Calculated properties

| crystal | symmetry | system | method | remark | result |
|---|---|---|---|---|---|
| dimolybdenum nitride (Mo₂N) | I4₁/amd | interstitial chromium atom (Crᵢ) | PBEsol on r2SCAN geometries | not checked against measurements; the host's order may not be its lowest; the perfect host can distort, which makes this less sure | Cr defect formation energy (reference: elemental bulk Cr) 4.71 eV |
| monoclinic hafnium oxide | P2₁/c | titanium on the hafnium site paired with an interstitial hydrogen atom (Ti_{Hf}–Hᵢ), net spin 0 μB at charge +1 and 1 μB at charge 0, in a metastable form at charge +1 | HSE06 | the host also self-traps holes; such energies were too low in their lab check | vertical emission energy for radiative hole capture at charge state 0 2.27 eV; vertical optical transition energy for hole ionization at q = +1 4.35 eV |
| interstitial C near the interface of amorphous Al2O3 on amorphous InGaZnO4 | - | 0.8 Å into the amorphous InGaZnO4 from interface 1, bonded to 1 Ga + 1 O at charge +2, Fermi level at the VBM of amorphous InGaZnO4, against graphite | HISS | one site in one model; not converged with the cell's size; not checked against measurements | formation energy (q = +2) -3.77 eV |
| VN(100), starting from the clean surface, with 6.0 N per nm² each exchanged for 3 Cl | - | reaction N(surface) + 3/2 Cl2(g) → 3 Cl(surface) + 1/2 N2(g), 0.67 nm² cell | r2SCAN+rVV10 | not checked against measurements; a rebuilt layer, which a real surface needn't reach; its electronic state is in doubt | coverage-averaged reaction energy, 0 → this coverage -4.25 eV |
| bare Al(111) surface | - | C atom (bonded to 3 H and C; one of 2 alike) of intact adsorbed acetylacetone (enol), coverage 0.91 per nm² | PBEsol ΔSCF on r2SCAN+rVV10 geometries | not checked against measurements; the hole is probably overscreened in this small cell | core-level C 1s binding-energy shift (relative to C bonded to 3 H and C in gaseous Hacac, a mean over 2 such atoms, after adding the adsorbate-free surface's work function) -1.69 eV |
| SiO₂(101) (α-cristobalite, single SiOH: 4.9 nm⁻²) | - | surface O atom (bonded to Si, and to Co of the adsorbate; 0.4 Å below the adsorbate-free surface's top heavy atom) beside the adsorbed product of the step O-H* + Co(iPr-amd)2 → O-Co(iPr-amd)* + HiPr-amd (iPr-amd = N,N'-diisopropylacetamidinato), coverage 0.61 per nm² | HSE06 ΔSCF on r2SCAN+rVV10 geometries | its lab check passed, but had no case like this; the product may have lower forms | E_B(O 1s) (adsorbate-free surface E_vac = 0, calibrated to one experimental line) 535.59 eV; O 1s relative binding energy (substrate line set to zero) -2.36 eV |
| clean iridium (111) surface | - | ordered monolayer of the thiol C11H24OS (R-SH → RS* + ½ H2, R = 11-hydroxyundecyl), 4.49 molecules per nm², 2 per cell | optB88-vdW on rev-vdW-DF2 geometries | not checked against measurements; a thicker slab probably binds a little more strongly | monolayer formation energy per molecule from the uncoated substrate and the vapor (negative values favorable) -3.01 eV |
| gas-phase reaction Hf(CH3O)(MeCp)2(CH3) + cyclo[CH2SiH2CH2SiH2] → Hf(CH2SiH2CH2SiH2OCH3)(MeCp)2(CH3) | - | second reactant: a molecular model of a carbosilane ring of two Si; surface modeled: a low-k organosilicate | ωB97M-V//ωB97X-D3(BJ) | not checked against measurements; part of the path wasn't followed, so the barrier may be higher | H(TS) − ΣH(isolated reactants) at 298 K for the singlet path 68.8 kJ mol⁻¹ |
| ordered Hf₀.₅Zr₀.₅O₂ | Pc | tungsten on the hafnium site paired with an interstitial hydrogen atom (W_{Hf}–Hᵢ), polar orthorhombic phase, Hf and Zr in alternate (001) planes, charge -2, spin 1/2, about C1 symmetry, nucleus: Zr with 7 O at 2.05 to 2.22 Å, 3.44 Å from the atom with the most spin | HSE06 | - | Voronoi spin population of the atom 0.004 electrons; s-projected spin magnetization within the atom's PAW sphere 0.002 electrons; d-orbital spin population in the atom's PAW sphere 0.002 electrons |
| C54-TiSi₂(001), restructured from the clean surface, after adsorbing 7.7 S per nm² | - | 1.57 nm² cell | RPBE//r2SCAN+rVV10 | a rebuilt layer, which a real surface needn't reach | electronic work function 4.47 eV; work function shift with respect to the unmodified surface 0.17 eV |
| hexagonal lanthanum oxide | P-3m1 | yttrium on the lanthanum site paired with an interstitial hydrogen atom (Y_{La}–Hᵢ), charge +1, C1 symmetry, local vibrational mode: the highest of 3, mainly a stretch of O-H | r2SCAN | rough, as the stretch pulls hard on its neighbours | harmonic wavenumber 3383 cm-1; harmonic vibrational frequency of the deuterated defect (H → D) 2467 cm-1; harmonic vibrational frequency with ¹⁸O substituted for ¹⁶O at an O site 0.98 Å from the defect H atom 3371 cm-1 |
| gaseous tmeda | - | name: tetramethylethylenediamine | binary-encounter-Bethe (BEB) theory on G0W0 levels//ωB97X-D3(BJ) | not checked against measurements | electron energy at which the ionization cross section peaks 74 eV |